Computed values

* one W atom filling a monovacancy 3.7 Å beneath the Rh(100) surface: rev-vdW-DF2 (remark: this method missed its lab check on pure metals) E<sub>sub</sub> (W replacing Rh, solid W and Rh as references) -0.88 eV
* HNEt2 adsorbed on bare Ru(0001), coverage 0.99 per nm², intact: vdW-DF2 (remark: the same calculation in r2SCAN+rVV10 missed its lab check) adsorption energy, negative when adsorption is favourable -1.02 eV
* polar orthorhombic (space group No. 29) Hf<sub>0.5</sub>Zr<sub>0.5</sub>O<sub>2</sub> with Mg on 3.12% of cation sites, compensating V_O on 1.56% and uncompensated V_O on 3.12% of O sites, stress-free, one quasi-random Zr16Hf15MgO61 cell: LDA (remark: not checked against measurements) a lattice parameter 5.167 Å, b-axis lattice parameter 4.993 Å, c lattice parameter 5.015 Å
* gas-phase reaction ZrCp2Me2 → ZrCp2Me + Me: a collision-limit estimate on r2SCAN-D4//PBE0-D3(BJ) (remark: not checked against measurements) upper-limit estimate of log10(k<sub>∞</sub> / s⁻¹) at T = 200 °C -7.5, upper-limit estimate of log10(k<sub>∞</sub> / s⁻¹) at T = 300 °C -2.9, upper-limit estimate of log10(k<sub>∞</sub> / s⁻¹) at T = 400 °C 0.3
* gaseous nBuNH2, name: butylamine: binary-encounter-Bethe (BEB) theory on Hartree-Fock orbitals with an ωB97M-V threshold (remark: not checked against measurements) electron-impact total ionization cross section (TICS) at 10 eV 0.0890 Å², electron-impact total ionization cross section (TICS) at 12 eV 0.351 Å², electron-impact total ionization cross section (TICS) at 15 eV 1.30 Å², electron-impact total ionization cross section (TICS) at 20 eV 4.08 Å², electron-impact total ionization cross section (TICS) at 30 eV 8.45 Å², electron-impact total ionization cross section (TICS) at 50 eV 12.3 Å²
* alpha-Al2O3 [R-3c], Si on Al's site next to interstitial H, charge -1, spin 1/2, about C3 symmetry, nucleus: Al with 6 O at 1.84 to 1.98 Å, 3.2 Å from the atom with the most spin, mean of 3 alike: HSE06 (remark: the isotropic part lacks core polarization) isotropic hyperfine parameter a for ²⁷Al 7.85 MHz, ²⁷Al anisotropic hyperfine constant b (A∥ = a + 2b) 0.84 MHz
* elementary step cyclo[C(CH<sub>2</sub>CH<sub>3</sub>)CH<sub>2</sub>CH<sub>2</sub>CH<sub>2</sub>CH]* → cyclo[C(CH<sub>2</sub>CH<sub>3</sub>)CH<sub>2</sub>CH<sub>2</sub>CHCH]* + H* on the Co(0001) surface: optB88-vdW//rev-vdW-DF2 (remark: the same calculation in rev-vdW-DF2 missed its lab check) intrinsic activation energy of the surface step, from the adsorbed reactant 0.44 eV, apparent activation barrier, referenced to the gas-phase reactant -0.63 eV
* TiN(111) covered by 2/3 ML O + 1/3 ML OH, both on the N sites that continue the bulk lattice, Cl atom (bonded to Ti; one of 4 alike) of intact adsorbed TiCl4, coverage 1.08 per nm²: PBEsol ΔSCF on r2SCAN+rVV10 geometries (remark: its lab check passed, but had no case like this; an idealized termination) Cl 2p3/2 BE (vs. E<sub>F</sub>, one-point calibration to experiment) 197.97 eV